First-principles data

MACE-MPA-0 (machine-learned potential) gives a neutral native strontium interstitial (Sr(i)) in SrPdF6 [R-3] (32-atom cell, from the pure elements) an E_form of -7.16 eV.

r2SCAN gives a tantalum dopant on a vanadium site (Ta(V)) in TiVPt6 [P4/mmm] (1 in 4) an a of 3.924 Å, a c of 7.840 Å, an average distance from the dopant site to its 12 nearest neighbors of 2.774 Å and a per-atom volume change ΔV/V0 of 0.832 %.

r2SCAN gives an indium dopant on a gallium site (In(Ga)) (site 3 of 4) in Ga3PSb2 [R3] (1 in 24) an energy of substitution of 0.36 eV.

PBEsol+DMFT gives Tl2PdCuF6 [I4/mmm] a long-time d-shell moment in the paramagnet (maximum over sites) of 1.815 μB and a maximum instantaneous local moment of a d shell of 1.861 μB.

OFR2 gives a zinc dopant on a copper site (Zn(Cu)) (8-fold site) in YCu3Ga2 [Cmmm] (1 in 18) a near-Fermi-level density of states (DOS, window half-width ≈ 0.4 eV) of 0.352 states/eV per atom.

WC predicts that a selenium dopant on an oxygen site (Se(O)) in powellite (calcium molybdate) (1 in 16) (remark: doubtful: it includes the strain energy of another functional's geometry) has an energy of substitution of 4.47 eV.

N12-SX predicts that TiRhAs [F-43m] has a calculated direct gap Eg,dir of 2.476 eV.

PET-OMat-S (machine-learned potential) gives Pb4S2SeTe [C2/m] (remark: without LO-TO splitting) a highest-frequency Γ mode without LO–TO splitting of 174 cm^-1.